Computed values

HSE06 hybrid DFT gives the (110) surface of Mn2ZnGa [Fm-3m] (8.3 Å film) (remark: doubtful: it includes the strain energy of another functional's geometry) a surface energy per unit area of 0.9 J/m^2.
HSE06 hybrid DFT predicts that a (11-20) slab of Ba<sub>2</sub>Zn<sub>2</sub>O<sub>2</sub>SeTe [P3m1] (thickness t = 8.4 Å) has a surface energy per unit area of 0.4 J/m^2.
PET-OMAD-S (machine-learned potential) gives a (001) slab of Rh<sub>2</sub>Ga<sub>5</sub> [C2/c] (thickness t = 3.6 Å) (remark: doubtful) a surface energy per unit area of 1.2 J/m^2.
r2SCAN meta-GGA gives a (001) slab of wolframite-type gallium orthoniobate (thickness t = 9.9 Å) a surface energy per unit area of 1.4 J/m^2.
AM05 predicts that a (001) slab of lanthanum titanium trioxide [C2/m] (thickness t = 5.8 Å) (remark: doubtful: it includes the strain energy of another functional's geometry) has a surface energy per unit area of 1.5 J/m^2.
HSE06 hybrid DFT predicts that a (001) slab of gallium orthovanadate [C2/m] (thickness t = 12.4 Å) has a surface energy per unit area of 0.3 J/m^2.
r²SCAN+D3(BJ)-ATM gives a (001) slab of MgY<sub>2</sub> [Cmcm] (thickness t = 10.8 Å) a surface energy per unit area of 1.1 J/m^2.
EAM (force field) predicts that the (0001) surface of D019 MoCo3 [P63/mmc] (6.0 Å film) has a surface energy per unit area of 1.8 J/m^2.
HSE06 hybrid DFT predicts that the (100) surface of BeHg2Te3 [Cmc21] (19.6 Å film) has a surface energy per unit area of 0.1 J/m^2.
r2SCAN meta-GGA predicts that a (11-20) slab of ordered InTe<sub>0.5</sub>Se<sub>0.5</sub> [R-3m] (thickness t = 4.2 Å) has a surface energy per unit area of 0.3 J/m^2.
EAM (force field) gives a (110) slab of FeCoPt<sub>4</sub>Ni<sub>4</sub> [P4mm] (thickness t = 7.5 Å) a surface energy per unit area of 2.4 J/m^2.
MS-B86bl predicts that the (10-10) surface of Pd5Zn [P-62m] (8.2 Å film) (remark: doubtful: it includes the strain energy of another functional's geometry) has a surface energy per unit area of 1.7 J/m^2.